Hf2Zr6ON (space group #225), +1% uniaxial deformation along [110] / HSE / density of states within about 0.2 eV of the Fermi energy: 0.626 states/eV per atom
Sc4Se3Te3 (space group #166), (0001) biaxial strain, ε = -0.75% / SCAN+rVV10 / theoretical bandgap: 0.5 eV